Computed values

r2SCAN+rVV10 run on substrate-free HfO2 film 6 cation layers thick, cut parallel to the (010) plane of the antipolar Pbca crystal, indexing cell 10.0 × 5.2 × 5.0 Å, biaxial strain: +1.5%, adsorbates: none (remark: not checked against measurements; it may have no barrier to the lower form; only metastable) finished: surface energy (mean of both faces, relative to the equally strained crystal) = 2.06 J m⁻², total energy minus that of the strain-free bulk P21/c structure = 600.9 meV per cation, ΔE above the lowest-energy configuration found for the same film = 44 meV per cation, unsigned vacuum potential jump ΔV_vac between opposite faces = 0.00 eV
PBEsol ΔSCF on r2SCAN+rVV10 geometries run on Ru(0001) with a quarter monolayer of atomic oxygen adsorbed at hcp hollows in a (2×2) arrangement, surface Ru atom (bonded to 9 Ru, and to N of the adsorbate; 1.1 Å below the adsorbate-free surface's top heavy atom) beside intact adsorbed HNEtMe, coverage 0.99 × 10¹⁴ cm⁻² (remark: its lab check passed, but had no case like this) finished: Ru 3d5/2 binding energy (referenced to the Fermi level, calibrated to one measured line) = 279.72 eV, Ru 3d5/2 binding energy shift relative to the substrate peak = -0.27 eV